{"compound": "bare Ru(0001) surface", "system": "surface Ru atom (bonded to 9 Ru, and to B and Cl of the adsorbate; 0.1 Å above the adsorbate-free surface's top heavy atom; one of 2 alike) beside reacted BCl3 (split into BCl2 (on Ru) and Cl (on Ru)), θ = 0.99 nm⁻²", "method": "r2SCAN ΔSCF on r2SCAN+rVV10 geometries", "remark": "its lab check passed, but had no case like this; other products may be lower", "core-level Ru 3d5/2 binding energy (from the Fermi level, calibrated to one measured line) [eV]": 279.78, "core-level Ru 3d5/2 binding-energy shift (relative to the substrate's own line) [eV]": -0.22, "initial-state part of the Ru 3d5/2 shift (relative to the substrate's own line) [eV]": -0.20, "final-state (screening) part of the Ru 3d5/2 shift (relative to the substrate's own line) [eV]": -0.02}